Simulation summary

thermal ALD, film: Mo₅Si₃, starting surface: Mo₅Si₃(110), Si-terminated, pulse sequence: MoF₅, Si₂H₆, doses: 10 Pa for 2 s then 100 Pa for 10 s, with 5 s purges
functional: a mean-field microkinetic model on RPBE//rev-vdW-DF2 (worse than guessing on published processes)
remark: this model missed its lab check; growth from the precursor alone may be false; some by-products' volatility is assumed; saturation is unsure, as dense layers rebuild the surface; no growth of Mo5Si3; that may be false, as this functional puts deposition too far uphill; the amount may depend on the film's assumed reach
net number of Mo atoms deposited per unit area per cycle at 300 °C: 0.00 atoms/nm²
net number of Si atoms deposited per unit area per cycle at 300 °C: 0.00 atoms/nm²
net number of Mo atoms deposited per unit area per cycle at 400 °C: 0.14 atoms/nm²
net number of Si atoms deposited per unit area per cycle at 400 °C: 0.28 atoms/nm²

substitutional fluorine impurity (F_O) in low-density (5.24 g cm⁻³) amorphous InGaZnO₄, at an O site originally bonded to Ga at 1.86 Å, Ga at 1.90 Å, Zn at 2.03 Å, Zn at 2.27 Å
functional: HSE06
remark: a learned potential made the glass; not checked against measurements; one site in one model; one of its charges may have a lower form; the ion has left its site, so it's more like an interstitial near a neutral vacancy; includes a lasting rearrangement of the glass
transition level (+1/-1) below Ec: -0.42 eV

MgZnO2 (space group Pmc21), interstitial Pd, an ordered alloy
functional: DD-RSH-CAM
remark: a lower state may be missing; less sure for a partly filled d or f shell; the host's gap may be too wide; this method missed its lab check
transition level (+4/+3) above Ev: 0.91 eV
transition level (+4/+3) below Ec: 4.83 eV
triple donor level (+3/+2) above Ev: 1.16 eV
triple donor level (+3/+2) below Ec: 4.58 eV
double donor level (+2/+1) above Ev: 2.68 eV
double donor level (+2/+1) below Ec: 3.05 eV

Zr diffusion along the coincidence interface of Ru(0001) with Ti-terminated TiN(111), matched at 16:13 surface cells, rotated by 13.9°, TiN strained by 0.3% and 0.3%
functional: PBEsol
remark: the same calculation in r2SCAN missed its lab check; an idealized interface
activation energy Q for diffusion parallel to [2-1-10], incl. any defect formation: 4.12 eV
activation energy Q for diffusion parallel to [01-10], incl. any defect formation: 4.12 eV
activation energy in the easiest direction minus the bulk value: -0.90 eV
lowest grain-boundary diffusion activation energy relative to bulk, including the segregation energy: -1.22 eV

β-gallium(III) oxide, Be-Al pair (Be_Ga–Al_Ga), charge 0, spin 1/2, on the Ga site with 4 O at a mean 1.84 Å and the Ga site with 6 O at a mean 2.00 Å, about C1 symmetry, nucleus: O with 1 Be at 1.60 Å and 2 Ga at 1.83 to 1.94 Å, 2.7 Å from the atom with the most spin, the lower in isotropic coupling's size of 2 such
functional: HSE06
principal component of A(¹⁷O) with the smallest absolute value: 0.96 MHz
intermediate-magnitude principal value of the ¹⁷O hyperfine tensor: 1.10 MHz
¹⁷O HFC principal value Aii (greatest in magnitude): -10.9 MHz
A_iso^core(¹⁷O): 3.09 MHz

unsupported 6-cation-layer ZrO₂ (-111) slab cleaved from the monoclinic P21/c phase, bare, doped with 1 Ba for Zr and 1 O vacancy per 44 Å² cell, dopants in the second cation layer
functional: one-shot HSE06 on r²SCAN+rVV10 orbitals and geometries
remark: not checked against measurements; the k-mesh can miss a band edge
ionization energy of the surface near the dopants: 7.19 eV
VBM depth below the far-side vacuum level: 7.60 eV
depth of the conduction band minimum below the vacuum level of the face near the dopants: 2.36 eV
depth of the conduction band minimum below the vacuum level of the far face: 2.77 eV
computed bandgap (counting any surface states): 4.84 eV

TiN (titanium mononitride) (space group Fm-3m), ordered alloy with Mn substituting for 1 of 8 Ti atoms, neutral Ti7MnN8 cell of symmetry Fm-3m, in tension along [100], other stresses relaxed
functional: r2SCAN
ε_trans along [010] at ε_axial = +15%: -2.4 %
ε_trans along [010] at ε_axial = +17.5%: -2.8 %
ε_trans along [010] at ε_axial = +20%: -3.2 %

Si-C bond oxidation of SiF₃-CH₂SiH₃ (cluster model for SiC or SiCO) by aqueous HO₂⁻, 3 further explicit waters, etchant at 1 mol/L, multistep oxidation
functional: ωB97M-V/SMD//B3LYP-D4
remark: this method missed its lab check; probably too high, as this functional overestimates saddles with a long O-O bond
electronic energy of the third transition state relative to the separated reactants (C-O forms, Si-C breaks, O-O breaks and H transfer): 10.4 kJ/mol